{"compound": "ordered Sn₀.₁Ge₀.₃Si₀.₆", "space_group": "I4̄m2, No. 119", "system": "gallium substitutional on silicon (next to 2 Ge and 2 Si), 1 in 30", "method": "DFT (LDA)", "remark": "doubtful: it includes the strain energy of another functional's geometry", "substitution energy E_sub [eV]": 0.17}
{"compound": "NbPtS₄ (niobium platinum sulfide)", "space_group": "P3̄m1, No. 164", "system": "bromine substitutional on sulfur (next to 3 Nb), 1 in 16", "method": "rVV10", "substitution energy E_sub [eV]": -0.41}
{"compound": "CdSe", "space_group": "Fm-3m", "system": "Sb substituting for Cd, 1 in 16", "method": "hybrid DFT (HSE06)", "remark": "doubtful: it includes the strain energy of another functional's geometry", "substitution energy E_sub [eV]": 0.79}
{"compound": "chalcopyrite CdSnAs2", "space_group": "I-42d", "system": "Te substituting for Cd, 1 in 8", "method": "PET-OMat-S (machine-learned potential)", "substitution energy E_sub [eV]": 1.71}
{"compound": "Mg-Au-Bi compound MgAu₅Bi", "space_group": "P4/mmm, No. 123", "system": "silver substitutional on gold (12-fold site), 1 in 20", "method": "PET-OMat-S (machine-learned potential)", "substitution energy E_sub [eV]": 0.18}
{"compound": "K1 O8 P2 Sb1", "space_group": "R3̄, No. 148", "system": "arsenic substitutional on oxygen (4-fold site), 1 in 32", "method": "MACE-MPA-0 (machine-learned potential)", "substitution energy E_sub [eV]": 4.77}
{"compound": "O4 Si1 Zn2", "space_group": "R3̄, No. 148", "system": "magnesium substitutional on zinc (site 2 of 2), 1 in 12", "method": "DFT (LDA)", "remark": "doubtful: it includes the strain energy of another functional's geometry", "substitution energy E_sub [eV]": -2.82}
{"compound": "La₅In₃O (lanthanum indium oxide)", "space_group": "Fmmm, No. 69", "system": "tin substitutional on indium (9-fold site), 1 in 12", "method": "r2SCAN+rVV10", "substitution energy E_sub [eV]": -0.78}